DFT results

Task: estimate the DFT (PBEsol) result for Sb2POBr (space group P4/nmm) (on the lattice of Sb2POCl).
Answer: calculated band gap 0.0 eV

Q: What does MACE-MPA-0 (machine-learned potential) give for Sn2BiTaO6 (space group P4/mmm)?
A: The lowest optical phonon at the zone centre (negative if imaginary) is -247.1 cm⁻¹.

Q: What does DFT (PBEsol) give for GeSi₁₅ (space group No. 38) (+1% biaxial strain in the (010) plane)?
A: The hole mass (harmonic mean over directions) is 0.213 m_e, the energy relative to the unstrained cell is 2.576 meV/atom and the mean in-plane stress, positive in tension is 2.011 GPa.

Q: What does DFT (PBEsol) give for NaScBi2As2 (space group Pm) (on the lattice of NaScBi2Sb2) (remark: doubtful)?
A: The density of states at the Fermi level is 0.556 states/eV per atom.

Task: estimate the TPSS result for Co₂NiPt₃ intermetallic (space group No. 164).
Answer: net magnetic moment 1.0 μB/atom

Task: estimate the DFT (PBE) result for SnGeSi₆ (space group No. 160).
Answer: volume 22 Å³/atom

Q: What does PET-OMat-S (machine-learned potential) give for Na2HgO2 (space group I4/mmm) (+0.8% biaxial strain in the (001) plane)?
A: The energy relative to the unstrained cell is 0.501 meV/atom and the mean in-plane stress, positive in tension is 0.611 GPa.

Q: What does MACE-MPA-0 (machine-learned potential) give for SnCO₄ (space group No. 125)?
A: The formation energy is -1.1 eV/atom.

Q: What does PBE+D3(BJ) give for ZrCl4 (space group P2/c) (-0.75% biaxial strain in the (010) plane)?
A: The static dielectric constant is 6.

Q: What does r2SCAN meta-GGA give for potassium lithium oxide (K₃LiO₂) (space group No. 224)?
A: The density is 2.251 g/cm³, the mean distance to the nearest neighbour is 2.655 Å, the lattice constant a is 6.131 Å and the mean distance from the K site to its 4 nearest neighbours is 2.655 Å.

Q: What does DFT (PBE) give for Tl₂Ga₂SeTe₃ (space group No. 42)?
A: The volume is 31 Å³/atom.

Q: What does PET-OMat-S+D3(BJ) (machine-learned potential) give for ZrSSe (space group C2/m) (-0.75% uniaxial strain along [010]) (remark: without LO-TO splitting)?
A: The highest zone-center phonon frequency is 316 cm-1.